Computed values

Compound; Space group; System; Functional; Remark; Largest shift of a host atom [Å]
Pd3Co2; R-3m, No. 166; neutral cobalt-site vacancy, 35-atom cell; r2SCAN; doubtful: the cells may differ in a second way, such as a distortion that only some of them made, so their differences needn't come from the stated change; 0.184
SnGe11; C222; neutral Ge interstitial, 24-atom cell; r2SCAN; -; 0.151